First-principles data

Ag3OsCl8 (C222), 189Os Mössbauer spectrum by r²SCAN+rVV10 => electric quadrupole interaction parameter eQV_zz for osmium -4.26 mm/s, EFG V$_{zz}$ (Os) -5.98 ×10²¹ V/m², electric field gradient asymmetry η at the osmium nucleus 0.17
CaOs$_2$O$_6$ (P$\bar{3}$1m), osmium-189 Mössbauer spectra by DFT-r2SCAN => electric quadrupole interaction parameter eQV_zz for osmium 8.73 mm/s, EFG V$_{zz}$ (Os) 12.3 ×10²¹ V/m², electric field gradient asymmetry η at the osmium nucleus 0.00
Cs$_4$Os$_2$OCl$_{10}$ (Pbca), osmium-189 Mössbauer spectra by r²SCAN+rVV10 => electric quadrupole interaction parameter eQV_zz for osmium 7.48 mm/s, EFG V$_{zz}$ (Os) 10.5 ×10²¹ V/m², electric field gradient asymmetry η at the osmium nucleus 0.29
OsOF$_5$ (Pnma), osmium-189 Mössbauer spectra by r²SCAN+rVV10 => electric quadrupole interaction parameter eQV_zz for osmium -2.82 mm/s, EFG V$_{zz}$ (Os) -3.96 ×10²¹ V/m², electric field gradient asymmetry η at the osmium nucleus 0.07